At the PBEsol on HSE06 geometries level, Al on B's site next to Al on B's site in h-BN [P63/mmc] (at the measured lattice, charge +1, spin 1/2, about C2 symmetry, nucleus: B with 3 N at 1.43 to 1.47 Å, 3.89 Å from the atom with the most spin, mean of 2 alike) shows an isotropic ¹¹B hyperfine coupling a of 1.78 MHz, an axial ¹¹B hyperfine coupling b (A∥ = a + 2b) of 1.67 MHz, a quadrupole coupling eQVzz/h of ¹¹B of 3.42 MHz and a net spin on the atom (in its Voronoi cell) of 0.007 electrons.